Simulation summary

Q: What does GGA-PBEsol give for the band of the O-H stretch of OH bonded to Si (one mode per cell) at the reacting site before the step O-MoOCl3* + H2O → O-MoOCl2(OH)* + HCl (earlier: MoOCl4 binds at O-H and loses Cl as HCl) on hydroxylated α-cristobalite SiO2(101) (single silanols, 4.9 OH/nm²) (in-plane cell area of 1.6 nm²)?
A: The avg. bond length (stretching bonds) is 0.973 angstrom.